Computed values

With r2SCAN+rVV10, we obtain for tBuOH adsorbed on α-quartz SiO2(0001) with 9.7 geminal silanols per nm² (molecular adsorption, coverage 0.70 nm⁻²) a shortest hydrogen bond (O-H···O, from the surface's H to the acceptor) of 1.52 Å, a largest change in O-H bond length on adsorption of 0.017 Å and a largest change in C-O bond length on adsorption of 0.016 Å.